DFT results

| Compound | Space group | System | Theory | Remark | Result |
|---|---|---|---|---|---|
| BaAl4S7 | Pmn21 | P substituting for S (site 3 of 4), 1 in 14 | r2SCAN | - | net spin magnetization integrated over the cell 1 μ_B; largest atomic spin magnetic moment 0.431 μ_B |
| NpSi3 | P4/mmm | neutral Si vacancy (site 2 of 2), 32-atom cell | r2SCAN | doubtful | net spin magnetization integrated over the cell 0.799 μ_B |
| CsKCdPb | Ama2 | Ba$_{\mathrm{K}}$, 25% Ba | LDA | doubtful | net spin magnetization integrated over the cell 0.000 μ_B; largest atomic spin magnetic moment 0.000 μ_B |
| Rb$_2$TaSCl$_5$ | I4mm | neutral V$_{\mathrm{Ta}}$, 36-atom cell | r2SCAN | - | net spin magnetization integrated over the cell 1 μ_B; largest atomic spin magnetic moment 0.421 μ_B |
| SnGe$_2$Si$_9$ | R3 | N$_{\mathrm{Ge}}$ (site 2 of 2), 1 in 8 | LDA | - | net spin magnetization integrated over the cell 0.976 μ_B; largest atomic spin magnetic moment 0.365 μ_B |
| orthorhombic PbZrO$_3$ | - | P$_{\mathrm{O}}$ (site 5 of 5), 1 in 24 | mBEEF | - | net spin magnetization integrated over the cell 1.003 μ_B; largest atomic spin magnetic moment 0.300 μ_B |
| trigonal KLiSO$_4$ | - | Zn$_{\mathrm{Li}}$, 1 in 6 | r2SCAN+D4 | - | net spin magnetization integrated over the cell 1 μ_B; largest atomic spin magnetic moment 0.176 μ_B |
| Mg$_3$Ga$_2$GeO$_8$ | Cm | neutral V$_{\mathrm{Ga}}$ (site 1 of 2), 28-atom cell | r2SCAN | - | net spin magnetization integrated over the cell 3 μ_B; largest atomic spin magnetic moment 0.718 μ_B |
| NaAg$_2$BiBr$_6$ | R3 | Pt$_{\mathrm{Na}}$, 1 in 4 | r2SCAN | doubtful | net spin magnetization integrated over the cell 0.250 μ_B; largest atomic spin magnetic moment 0.192 μ_B |
| Al$_6$C$_3$N$_2$ | R$\bar{3}$m | S$_{\mathrm{C}}$ (6-fold site), 1 in 12 | PBEsol | doubtful | net spin magnetization integrated over the cell 0.444 μ_B; largest atomic spin magnetic moment 0.015 μ_B |
| Ba$_3$ScTi$_2$O$_9$ | P$\bar{3}$m1 | neutral Sc$_{\mathrm{Ti}}$, 30-atom cell | TASK | doubtful | net spin magnetization integrated over the cell 3 μ_B |
| Mg$_3$Zn$_3$S$_4$Se$_2$ | Cm | Sb$_{\mathrm{Se}}$ (next to 2 Mg and 2 Zn), 1 in 6 | r2SCAN+D3(BJ) | - | net spin magnetization integrated over the cell 1 μ_B; largest atomic spin magnetic moment 0.314 μ_B |
| thortveitite-type Y$_2$Si$_2$O$_7$ | - | B$_{\mathrm{Si}}$, 1 in 6 | r2SCAN+rVV10 | - | net spin magnetization integrated over the cell 1 μ_B; largest atomic spin magnetic moment 0.553 μ_B |
| HgZn4Te5 | Cm | B substituting for Zn (site 2 of 4), 1 in 12 | PBEsol | doubtful | net spin magnetization integrated over the cell 0.497 μ_B; largest atomic spin magnetic moment 0.037 μ_B |
| In$_4$Se$_3$S | R3m | neutral V$_{\mathrm{In}}$ (site 4 of 4), 32-atom cell | r2SCAN+rVV10 | doubtful: the moment doesn't fit the electron count, so bands are partly filled on this k-mesh | net spin magnetization integrated over the cell 0.631 μ_B; largest atomic spin magnetic moment 0.180 μ_B |
| MgSb$_2$P$_2$O$_{10}$ | P1 | C$_{\mathrm{P}}$ (site 1 of 2), 1 in 6 | r2SCAN | - | net spin magnetization integrated over the cell 1 μ_B; largest atomic spin magnetic moment 0.168 μ_B |
| MgTa$_2$O$_6$ | P4$_2$/mnm | Mn$_{\mathrm{Mg}}$, 1 in 4 | PBEsol | - | net spin magnetization integrated over the cell 5 μ_B |
| K$_3$NbSe$_2$Te$_2$ | Fmm2 | Bi$_{\mathrm{Te}}$, 1 in 8 | mBEEF | - | net spin magnetization integrated over the cell 0.999 μ_B; largest atomic spin magnetic moment 0.358 μ_B |
| Al$_2$PAs | C2 | neutral V$_{\mathrm{P}}$ (site 1 of 3), 36-atom cell | PBEsol | doubtful | net spin magnetization integrated over the cell 0.333 μ_B; largest atomic spin magnetic moment 0.026 μ_B |
| Rb$_2$UO$_4$ | I4/mmm | neutral V$_{\mathrm{U}}$, 35-atom cell | PBEsol+SOC | doubtful: the moment doesn't fit the electron count, so bands are partly filled on this k-mesh | net spin magnetization integrated over the cell 2.363 μ_B; largest atomic spin magnetic moment 0.794 μ_B; largest magnitude of the atomic orbital moment μ$_L$ 0.004 μ_B |
| GaAl3Sb4 | P3m1 | neutral Sb vacancy (site 1 of 4), 32-atom cell | r2SCAN | doubtful: the moment doesn't fit the electron count, so bands are partly filled on this k-mesh | net spin magnetization integrated over the cell 0.891 μ_B; largest atomic spin magnetic moment 0.056 μ_B |
| LiSc2BiO6 | R3 | neutral Bi vacancy, 40-atom cell | EV93 | - | net spin magnetization integrated over the cell 5 μ_B; largest atomic spin magnetic moment 0.618 μ_B |
| 3C-AlN | - | Ni$_{\mathrm{Al}}$, 1 in 27 | r2SCAN+rVV10 | - | net spin magnetization integrated over the cell 3 μ_B; largest atomic spin magnetic moment 1.740 μ_B |
| Lu2Si2O7 | C2/m | Au substituting for Si, 1 in 6 | OFR2 | - | net spin magnetization integrated over the cell 1 μ_B; largest atomic spin magnetic moment 0.431 μ_B |